{"formula": "CH3OH* + F* → CH3O* + HF* on Rh(111) (9.9 F/nm² precoverage)", "case": "A = 1.01 nm²", "xc": "harmonic transition-state theory on RPBE//rev-vdW-DF2", "remark": "an adsorbed state may be short-lived", "log10 of the backward rate constant in s⁻¹ (300 °C, per site at unit coverages)": 4.1}
{"formula": "amorphous In-Ga-Zn oxide (In:Ga:Zn = 1:2:1)", "case": "Ga atom (bonded to 4 O at 1.82 to 1.92 Å) (the higher in coupling of 2 such), defect-free, quenched sample 6", "xc": "DFT (r2SCAN)", "remark": "such values missed their lab check; a learned potential made the glass", "quadrupole coupling C_Q of ⁷¹Ga [MHz]": 24.6, "field-gradient asymmetry η": 0.84}
{"formula": "gallium arsenide", "sg": "F-43m", "case": "substitutional O solute on the As site at a coherent (111) twin boundary, ortho-twin, in the +1 charge state", "xc": "PBEsol on rescaled r2SCAN geometries (VASP)", "remark": "not checked against measurements; uncertain by about 0.005 eV from the potential step across the fault", "segregation energy (on the site nearest the fault plane, negative if bound, from the side of the polar fault on which the guest's energy is lower) [eV]": -0.057}
{"formula": "unsupported 6-cation-layer (111) slab cleaved from ferroelectric o-ZrO2 (Pca21)", "case": "polar axis c, with 1 × (OH⁻ added on the positive face and H⁺ added on the negative face), doped with 1 Si for Zr per 46 Å² cell, dopants in the outermost cation layer at the polarization's positive face", "xc": "r2SCAN+rVV10", "remark": "not checked against measurements; sensitive to the arrangement of H", "change on doping in the vacuum-level step (polarization's positive face minus polarization's negative face) [eV]": 0.29}
{"formula": "tetragonal (P42/nmc) phase of ZrO2 doped with Pr on 18.8% of cation sites, with 4.69% of the O sites vacant for charge compensation", "case": "fully relaxed, single Zr26Pr6O61 SQS", "xc": "DFT (r2SCAN)", "remark": "not checked against measurements; the tetragonal cell is distorted, and is tetragonal only on average; nearer to cubic than to tetragonal", "mean optical permittivity": 4.89}
{"formula": "amorphous Ga-Zn oxide (Ga:Zn = 2:1)", "case": "O vacancy (charge +1; the missing O was bonded to 2 Ga and 1 Zn; nearest metals Ga at 1.9 Å, Zn at 2.5 Å, Zn at 2.9 Å, Ga at 3.2 Å and Ga at 3.5 Å)", "xc": "LAK on r2SCAN geometries", "remark": "not checked against measurements; a learned potential made the glass; this form is never the stable one in HSE06", "standard deviation of the whole ESR pattern from In, Ga and H hyperfine splittings [mT]": 113.1, "standard deviation of the whole ESR pattern from In, Ga and H hyperfine splittings (without the nucleus that adds most) [mT]": 9.8, "participation ratio of the spin (as a share of a cell of about 170 atoms)": 0.028}
{"formula": "non-crystalline Ga-Zn oxide of metal composition Ga:Zn = 1:1", "case": "O atom (bonded to 2 Ga and 1 Zn; 2.95 Å from the defect) at an O vacancy holding two H (charge 0; as two H on metals; the missing O was bonded to 1 Ga and 2 Zn; nearest metals Ga at 1.8 Å, Zn at 2.0 Å, Zn at 2.1 Å, Zn at 2.8 Å and Zn at 3.7 Å)", "xc": "DFT (r2SCAN)", "remark": "not checked against measurements; a learned potential made the glass; with the core hole its sign may differ", "initial-state O 1s binding-energy shift (relative to its element's mean in the defect-free film) [eV]": 0.11, "initial-state O 1s binding-energy shift (relative to the same atom without the defect) [eV]": 0.24}
{"formula": "ruthenium", "sg": "P6_3/mmc", "case": "pure shear stress on the (11-20) plane in the [0001] direction", "xc": "DFT (r2SCAN)", "volume change (at 1.4% shear strain) [%]": 0.0, "volume change (at 3.5% shear strain) [%]": 0.1, "volume change (at 7% shear strain) [%]": 0.3, "volume change (at 10.5% shear strain) [%]": 0.7}
{"formula": "Ru1 Ti1", "sg": "Pm-3m", "case": "Sn_Ti defect, chemical potentials bounded by the elemental phases or spontaneous vacancy formation, competing compounds not considered", "xc": "optB86b-vdW on r2SCAN geometries", "remark": "not checked against measurements", "solution energy (Ru-rich, Sn from bulk Sn) [eV]": -0.55, "solution energy (Ti-rich, Sn from bulk Sn) [eV]": 0.98}
{"formula": "quartz (silica)", "sg": "P3_221", "case": "Ge_Si-S_O pair, charge +1, spin 1/2, about C1 symmetry, nucleus: O with 1 Si at 1.63 Å and 1 Ge at 1.72 Å, 3.0 Å from the atom with the most spin", "xc": "hybrid DFT (HSE06)", "isotropic ¹⁷O hyperfine coupling a [MHz]": -5.30, "axial ¹⁷O hyperfine coupling b (A∥ = a + 2b) [MHz]": -4.42, "quadrupole coupling eQVzz/h of ¹⁷O [MHz]": -6.61, "field-gradient asymmetry η": 0.31, "net spin on the atom (in its Voronoi cell) [electrons]": 0.024, "net s spin on the atom (in its PAW sphere) [electrons]": 0.001}
{"formula": "HfO2(-111) (monoclinic, hydroxylated, 2.3 terminal OH nm⁻² + 2.3 bridging OH nm⁻²)", "case": "surface Hf atom (bonded to 6 O, and to N of the adsorbate; 1.5 Å below the adsorbate-free surface's top heavy atom; one of 2 alike) beside the adsorbed product of the step O-H* + W(NtBu)2(NMe2)2 → O-W(NtBu)2(NMe2)* + HNMe2, 0.76 nm⁻² coverage", "xc": "r2SCAN on r2SCAN+rVV10 geometries", "remark": "the product may have lower forms", "Bader charge of Hf (ground state) [e]": 2.65, "Bader charge of Hf (with the core hole, counting its charge) [e]": 2.77}
{"formula": "gaseous AsCl2(SH)", "case": "name: dichloro(sulfanyl)arsine", "xc": "binary-encounter-Bethe (BEB) theory on G0W0 levels//ωB97X-D3(BJ)", "remark": "not checked against measurements", "total electron-impact ionization cross section at 100 eV [Å²]": 14.0, "total electron-impact ionization cross section at 200 eV [Å²]": 10.5, "total electron-impact ionization cross section at 500 eV [Å²]": 5.87, "total electron-impact ionization cross section at 1000 eV [Å²]": 3.49}
{"formula": "SiHCl2 adsorbed on the N(CH3)2-precovered Si-terminated TaSi2(10-12) surface (3.9 N(CH3)2/nm²)", "case": "A = 1.53 nm²", "xc": "rev-vdW-DF2", "remark": "this method missed its lab check on clean surfaces; the layer rearranges into a higher form than its reference, and a lower one may exist; an adsorbed state may be short-lived", "change in adsorption energy from the clean surface (positive if weaker) [eV]": 0.73}
{"formula": "HfSiO4", "sg": "I41/amd", "case": "Ti on Hf's site next to a vacancy of Hf, charge -1, spin 1/2, about C1 symmetry, nucleus: Si with 4 O at 1.63 Å, 3.41 Å from the atom with the most spin", "xc": "hybrid DFT (HSE06)", "remark": "this charge is never the stable one; the isotropic part lacks core polarization", "isotropic ²⁹Si hyperfine coupling a [MHz]": 1.26, "axial ²⁹Si hyperfine coupling b (A∥ = a + 2b) [MHz]": -0.39}
{"formula": "corundum (alumina)", "case": "C_Al-Y_Al pair, global-minimum configuration found for each charge state", "xc": "DFT (r2SCAN)", "remark": "not checked against measurements", "lowest principal value of the elastic dipole (positive if it expands the crystal) (charge -1, Fermi level at the valence band top) [eV]": 19.8, "middle principal value of the elastic dipole (positive if it expands the crystal) (charge -1, Fermi level at the valence band top) [eV]": 23.3, "highest principal value of the elastic dipole (positive if it expands the crystal) (charge -1, Fermi level at the valence band top) [eV]": 30.7}
{"formula": "lithium tantalate", "sg": "R3c", "case": "LiNbO3-type, equibiaxial tensile strain in the (0001) plane, relaxed along the plane normal", "xc": "DFT (r2SCAN)", "remark": "the structure may change to another form before the highest stress; past the first instability in r2SCAN", "distance between the Li-O neighbours that the load stretches most (at 10.5% biaxial strain) [Å]": 2.688, "distance between the Li-O neighbours that the load stretches most (at 11% biaxial strain) [Å]": 2.756, "distance between the Li-O neighbours that the load stretches most (at 11.5% biaxial strain) [Å]": 2.845, "distance between the Li-O neighbours that the load stretches most (at 12% biaxial strain) [Å]": 2.968, "distance between the Li-O neighbours that the load stretches most (at 12.2% biaxial strain) [Å]": 3.055, "distance between the Li-O neighbours that the load stretches most (at 12.5% biaxial strain) [Å]": 3.022}
{"formula": "an N vacancy with added 2 H near the interface of SiO2 on the polar faces of GaN", "case": "1.3 Å into the GaN from interface 1, the Ga face, (0001), of GaN against SiO2", "xc": "HISS", "remark": "one site in one model; shallow levels aren't counted; the passivant doesn't stay bonded at the defect; the defect moves or rebonds away from this site; includes a wider rearrangement of the stack; its depth differs with its charge", "stable charge with the Fermi level at the VBM of GaN [e]": 5, "stable charge with the Fermi level at the CBM of GaN [e]": -1}
{"formula": "clean C54 TiSi2(001) surface", "case": "surface Ti atom (bonded to 8 Si, and to C of the adsorbate; 0.1 Å below the adsorbate-free surface's top heavy atom; one of 2 alike) beside intact adsorbed CF, 0.64 nm⁻² coverage", "xc": "r2SCAN ΔSCF on r2SCAN+rVV10 geometries", "remark": "its lab check passed, but had no case like this; the thin slab distorts; the surface is metastable, as it has a lower form; its calibration, in a metal, may not carry over; at best metastable, as a reacted form is lower", "core-level Ti 2p3/2 binding energy (from the Fermi level, calibrated to one measured line) [eV]": 453.78}
{"formula": "reaction AlH3(N(CH3)3)* → AlH2(N(CH3)3)* + H* on Al/Ni-terminated NiAl(110) precovered with 0.6 iPr-amd per nm²", "case": "1.64 nm² cell, iPr-amd: N,N'-diisopropylacetamidinate", "xc": "harmonic transition-state theory on RPBE//rev-vdW-DF2", "remark": "may be too fast, as any rise to the separated fragments isn't counted", "log10 of the forward rate constant in s⁻¹ (200 °C)": 12.5, "log10 of the forward rate constant in s⁻¹ (300 °C)": 12.6, "log10 of the forward rate constant in s⁻¹ (400 °C)": 12.7, "log10 of the reaction probability per collision from the gas (300 °C, if the layer doesn't block it)": 0.0}
{"formula": "the reaction Si3H8* → SiH3SiH2SiH2* + H* on Si-terminated Mo3Si(110) precovered with 7.4 Br per nm²", "case": "1.35 nm² cell", "xc": "optB88-vdW//rev-vdW-DF2", "remark": "not checked against measurements; it may split as it lands", "reaction energy (each species adsorbed separately) [eV]": 0.43}
{"formula": "interstitial F at the coincidence interface of RuAl(110) with Ti-terminated TiN(111)", "case": "one impurity atom per 1.64 nm², near-coincidence match of 13:21 surface cells, in-plane rotation 11.3°, misfit accommodated by straining TiN 1.7% and -1.2%", "xc": "RPBE", "remark": "the same calculation in r2SCAN missed its lab check; an idealized interface, with no sites tried inside the TiN; the conductor would break within itself first", "Rice-Wang change in the work of separation per solute atom (negative if embrittling) (solute on the RuAl fracture surface) [eV]": -1.48}
{"formula": "a-InGaZnO (In:Ga:Zn = 2:1:1)", "case": "O atom (bonded to 1 In and 2 Ga; 3.25 Å from the defect) at an O vacancy with one H 2.1 Å away (charge -1; as H on metal; the missing O was bonded to 2 In and 1 Ga; the metals nearest to the vacant site are Ga at 1.5 Å, In at 1.7 Å, In at 2.3 Å, Ga at 3.8 Å and In at 3.9 Å)", "xc": "LAK on r2SCAN geometries", "remark": "such values missed their lab check; a learned potential made the glass; metals trap two of the electrons, and in HSE06 such forms are almost never as stable as charge +1", "quadrupole coupling C_Q of ¹⁷O [MHz]": 4.54}
{"formula": "silicon", "case": "Au_Si-Sn_Si pair, μ_tot(q = 0) = 1 μB, μ_tot(q = -1) = 0 μB", "xc": "HISS", "remark": "such barriers missed their lab check, and real ones can be far lower", "Marcus capture barrier (electron capture at charge 0) [eV]": 0.18, "Marcus capture barrier (hole capture at charge -1) [eV]": 0.97}
{"formula": "amorphous In-Zn oxide (In:Zn = 5:1)", "case": "Zn atom (bonded to 4 O; 3.99 Å from the defect) at an O vacancy with one H 3.7 Å away (charge -1; as H on metal; the missing O was bonded to 3 In; the metals nearest to the vacant site are In at 1.9 Å, In at 2.0 Å, In at 2.4 Å, In at 2.7 Å and Zn at 4.0 Å)", "xc": "HSE06 on r2SCAN geometries", "remark": "such values missed their lab check; a learned potential made the glass; the structure isn't a minimum in HSE06; it may ionize in a larger cell; metals trap two of the electrons, and in HSE06 such forms are almost never as stable as charge +1", "quadrupole coupling C_Q of ⁶⁷Zn [MHz]": -19.6}